Calculated properties

MoRaF6 in R-3m, #166, F-site Cl, site fraction 1/18
functional: TASK
net spin magnetic moment per cell: 6 Bohr magnetons
maximum site-projected spin moment: 1.819 Bohr magnetons

TaNbN in P-3m1, W substituting for Nb, 1 in 8
functional: rev-vdW-DF2
density of states within about 0.4 eV of the Fermi energy: 0.450 states/eV per atom

Ti3B4(010) surface in Immm, #71, t_film = 6.5 Å
functional: MS-B86bl
density of states within about 0.2 eV of the Fermi energy: 0.658 states/eV per atom

Cu3CoSc4(110) surface in P4/mmm, #123, t_film = 11.2 Å
functional: PBEsol
surface energy σ: 1.46 J m⁻²

α-AgVO3 in C2/c, (001) surface, 5.3 Å film
functional: r2SCAN
VBM depth below vacuum: 7.20 eV

CuPt2Mo(110) surface in P4/mmm, #123, t_film = 3.9 Å
functional: PET-OMat-S (machine-learned potential)
surface energy σ: 2.12 J m⁻²

TlOsOCl4 in C2/m, #12
functional: r2SCAN
density of states within about 0.2 eV of the Fermi energy: 0.408 states/eV per atom

BaNi4Ga6 in P-6m2, neutral H interstitial, 33-atom cell, from the pure elements
functional: HSE06
remark: doubtful: it includes the strain energy of another functional's geometry
ΔEf: 0.09 eV

BiTlNaRb in R3m, #160
functional: PBEsol
enthalpy of formation: -0.27 eV per atom

AlNb4SiC2 in P-6m2, #187, Si-site In, site fraction 1/4
functional: r2SCAN+SOC
substitutional energy: 1.11 eV

Bi3Ag4Ba2Sb in P-4m2, #115, neutral Ag vacancy (site 3 of 3), 30-site supercell
functional: r2SCAN
mean outward relaxation of the nearest neighbours around the defect: -0.171 Å
max. displacement of host atoms: 0.484 Å

Zn2Sr in P6/mmm, #191, Zn-site Ga, site fraction 1/24
functional: WC
remark: doubtful: it includes the strain energy of another functional's geometry
substitutional energy: -0.71 eV

InPdZrMg in F-43m, #216
functional: r2SCAN
density of states within about 0.4 eV of the Fermi energy: 0.386 states/eV per atom

Th3P4 in I-43d, Si substituting for P, 1 in 16
functional: MACE-MPA-0 (machine-learned potential)
substitutional energy: 1.84 eV

Zn4Pd5Zr in P4/mmm, #123
functional: HSE06
calculated band gap: 0.00 eV

CuNi in Pmma, #51
functional: BEEF-vdW
density of states within about 0.4 eV of the Fermi energy: 1.438 states/eV per atom